[r2SCAN+rVV10] β-Si3N4(0001) with 6.0 OH and 6.0 NH per nm², surface N atom (bonded to 2 H and 2 Si; donating 2 H bonds to O; 1.3 Å below the adsorbate-free surface's top heavy atom) beside intact adsorbed BF3, coverage 0.67 per nm² (remark: the surface is metastable, as it has a lower form; a bond of the surface opens): smallest bond length d(N–H) = 1.04 Å, longest N–H bond length = 1.05 Å, nitrogen–silicon bond length = 1.82 Å, H···O length of the shortest donated hydrogen bond = 1.70 Å
[DFT-PBEsol] H/Ge(001)-(2×1) (fully covered apart from the reacting sites), band of the scissor of BH2 bonded to two Ge (one mode per cell) at the reacting site after the step B2H6(g) → BH3* + BH3(g) (at the two atoms of one dimer (bare Ge and bare Ge)), 2.6 nm² surface cell (remark: not checked against measurements; the product may have lower forms): IR band intensity per simulation cell (electric field along the surface normal) = 18 km/mol
[RPBE//r2SCAN+rVV10] bare (100) facet of CaO, reaction CaCl2(NH3)* + 2 H* (on O) → Ca vacancy holding 2 H + CaCl2(NH3)(g) at a top Ca atom (originally bonded to 5 O), 1.37 nm² supercell (remark: not checked against measurements; a state may be metastable): desorption energy of the volatile etch product = 2.07 eV
[ωB97X-D3(BJ)] the reactant complex of the gas-phase protolysis Hf(OH)2F2 + H2O → Hf(OH)3F + HF, singlet: entropy relative to the separated reactants at 298 K and 1 bar = -140.6 J/(mol K), Hirshfeld charge of the first reactant fragment = -0.20 e
[r2SCAN on HSE06 geometries] w-aluminium nitride, Ge_Al-N_i pair, charge -1, spin 1/2, about Cs symmetry, nucleus: Al with 4 N at 1.87 to 1.89 Å, 3.21 Å from the atom with the most spin, mean of 2 alike (remark: this charge is never the stable one; the isotropic part lacks core polarization): a_iso(²⁷Al) = 8.88 MHz, ²⁷Al anisotropic hyperfine constant b (A∥ = a + 2b) = 1.37 MHz
[DFT-HSE06] HfO2 (hafnium dioxide) (Pca21, #29), C_O-Ta_Hf pair, charge 0, spin 1/2, on the O site with 3 Hf at a mean 2.10 Å, about C1 symmetry, nucleus: O with 3 Hf at 2.04 to 2.14 Å, 2.73 Å from the atom with the most spin (remark: this charge is never the stable one; the electron may be partly the host's own): a_iso(¹⁷O) = -16.7 MHz, ¹⁷O dipolar hyperfine coupling T (A∥ = a_iso + 2T) = -5.90 MHz, ¹⁷O nuclear quadrupole coupling e²Qq/h = 1.81 MHz, EFG asymmetry parameter η = 0.43, Voronoi spin population of the atom = 0.038 electrons, s-orbital spin population in the atom's PAW sphere = 0.002 electrons
[DFT-r2SCAN] amorphous InGaZnO4 (cooled at 3 K/ps), In atom (bonded to 5 O; 3.53 Å from the defect) at an O vacancy holding one H (charge -1; as H on metal; the missing O was bonded to 2 In and 1 Zn; nearest metals In at 1.8 Å, In at 1.9 Å, Zn at 2.2 Å, Ga at 3.3 Å and Zn at 3.5 Å) (remark: such values missed their lab check, which had only other elements; a learned potential made the glass; it may ionize in a larger cell; metals trap two of the electrons, and in HSE06 such forms are almost never as stable as charge +1): ¹¹⁵In C_Q = 273 MHz, EFG asymmetry parameter η = 0.37
[r2SCAN with half a core hole] amorphous Ga-Zn oxide (Ga:Zn = 1:1), O atom (neighbours Ga at 1.82 Å (which has 3 O), Ga at 1.89 Å (4 O), Zn at 1.93 Å (3 O); 2.92 Å from the defect) at an O vacancy (charge +2; the missing O was bonded to 2 Ga and 2 Zn; nearest metals Ga at 2.5 Å, Zn at 2.6 Å, Zn at 3.0 Å, Ga at 3.1 Å and Zn at 3.1 Å), 1 eV broadening, energy scale calibrated to ZnO's measured peak (remark: such values missed their lab check; a learned potential made the glass): rising-edge energy at 0.25 Mb in the O K-edge absorption spectrum = 532.70 eV, O K-edge XAS centroid (528–548 eV) = 539.18 eV, oxygen K-edge absorption peak energy (1st of 2 peaks) = 534.4 eV, O K-edge absorption peak energy (2nd of 2 peaks) = 538.9 eV